Simulation summary

1. LiBeAs (space group P4/nmm): the relaxation of a second structure type (r2SCAN+rVV10) DFT bandgap difference (half-Heusler minus original structure) -0.10 eV, ΔV/V_initial (initial phase → half-Heusler) -0.6 %
2. hexagonal AgRbTe (space group #194): the relaxation of a second structure type (r2SCAN+rVV10) DFT bandgap difference (half-Heusler minus original structure) 0.10 eV, ΔV/V_initial (initial phase → half-Heusler) -4.4 %
3. tetragonal AsCdK (space group #129): the relaxation of a second structure type (r2SCAN+rVV10) DFT bandgap difference (half-Heusler minus original structure) -0.65 eV, ΔV/V_initial (initial phase → half-Heusler) 2.8 %
4. tetragonal LiScSn (space group #129): the relaxation of a second structure type (r2SCAN) DFT bandgap difference (half-Heusler minus original structure) 0.87 eV, ΔV/V_initial (initial phase → half-Heusler) 17.7 %